First-principles data

Q: What does HSE06-D3(BJ)//r2SCAN+rVV10 give for the reaction RuO4 → RuO4 (which only trades O with the surface, and is left with no bond to it) on Si-CH3-terminated amorphous SiO2 (4.1 groups per nm²) (1.45 nm² of surface per supercell) (remark: not checked against measurements; a product has no bond to the surface, and might desorb; may include the release of crowding strain; one patch of a glass that a learned potential made; other bonds change too; the slab may have a lower form)?
A: The reaction energy (from the separated reactants to the adsorbed products) is -0.37 eV.

Q: What does PBEsol give for layered hexagonal GaN (layers constrained to be planar) with 25% of the cations replaced by Sc atoms that fill adjacent basal planes one after another (variable-cell relaxation to zero stress, Ga36Sc12N48 supercell)?
A: The lattice constant a is 3.450 Å and the lattice constant c is 4.475 Å.

Task: estimate the ωB97M-V/SMD//B3LYP-D4 result for the cleavage of the Si–Si bond in the Si cluster model SiH2(OH)-SiH3 by aqueous HF2⁻ (associative alternative to the lowest reaction path identified, at 1 M etchant with 3 more explicit waters) (remark: this method missed its lab check).
Answer: Gibbs energy barrier at 25 °C (largest rise from the reactants or any minimum reached first) 63.6 kJ/mol

Task: estimate the B2GP-PLYP-D3(BJ)//ωB97X-D3(BJ) result for the gas-phase electron-impact dissociative ionization e + HfF4 → HfF3⁺ + F + 2e (remark: not checked against measurements).
Answer: thermochemical threshold energy at 0 K 14.97 eV